Crystal	Space group	System	Functional	Remark	Result	observed
Ga2La	Cmmm	neutral oxygen at an interstitial site (O_i), biaxial ε∥ = -2.4% on (11-20), 24 atoms/cell	GGA-PBEsol	-	N(E) within ~0.4 eV of EF 0.510 states/eV per atom	-
Li2TaNbO6	R-3	(11-20) surface, 10.3 Å film	HSE06@PBE	-	ionization energy 8.18 eV	-
akimotoite (MgSiO3)	R-3	(10-11) surface, 15.6 Å film	HSE06@PBE	-	calculated Eg (direct) 5.162 eV	bulk MgSiO3 (enstatite, Pbca): band gap = 8.8 eV (300 K, normal-incidence specular reflectance)
PZT 50/50 (Pb2ZrTiO6)	Pm	fluorine-on-oxygen substitution (F_O) (next to 1 Zr), sublattice concentration 1/18	SevenNet-l3i5 (machine-learned potential)	-	energy of substitution -0.93 eV	-
MgO	Fm-3m	-	PBE+D3	-	one-third of the trace of the high-frequency dielectric tensor 3.231; n_avg (long-wavelength limit, mean over directions) 1.798; Δn (ne − no) 0.000	electronic permittivity = 2.95 (NaCl type, infrared reflectivity oscillator fit), refractive index = 1.737 (periclase, single crystal, at 589 nm, synthetic)
Sn2TiZrBa4O12	I4/mmm	-	r²SCAN	-	formation energy -3.03 eV/atom	-
Sn3TaSe8	P2/m	freestanding sheet, 2L	GGA-PBEsol	-	N(E) within ~0.2 eV of EF 0.166 states/eV per atom	-
Sn2CuAg5	Pmm2	neutral silver vacancy defect (v_Ag) (site 1 of 3), 32-atom supercell, referenced to the pure elements	GGA-PBE	doubtful: it includes the strain energy of another functional's geometry	defect formation energy -0.08 eV	-